| formula | symmetry | theory | bulk modulus [GPa] |
|---|---|---|---|
| Mg5PdZn2 intermetallic | I4/mcm | r²SCAN | 58 |